Calculated properties

* hydrogen-passivated silicon (111) surface, reaction CH3(g) + H* → CH4(g) (abstraction by a radical) at a surface Si atom, 1.15 nm² cell: HSE06-D3(BJ)//r2SCAN+rVV10 with a ωB97M-V cluster correction (remark: r2SCAN+rVV10 missed its lab check on barriers) activation barrier (from the adsorbed state) 0.15 eV, transition-state energy (relative to the separated reactants) 0.05 eV, reverse barrier (from the adsorbed products) 1.39 eV, overall barrier (largest rise from any state to a later one, desorption included) 0.15 eV